Simulation summary

α-Al2O3 in R-3c, Os on Al's site, charge 0, spin 1/2, about C3 symmetry; HSE; integrated spin density summed over all Al sites: 0.01 electrons; integrated spin density summed over all O sites: 0.20 electrons; integrated spin density summed over all Os sites: 0.79 electrons
wurtzite AlN in P63mc, Ge on Al's site next to Ti on Al's site, charge -1, spin 1/2, about Cs symmetry; r²SCAN on HSE06 geometries; integrated spin density summed over all Al sites: 0.06 electrons; integrated spin density summed over all Ge sites: 0.04 electrons; integrated spin density summed over all N sites: 0.10 electrons; integrated spin density summed over all Ti sites: 0.80 electrons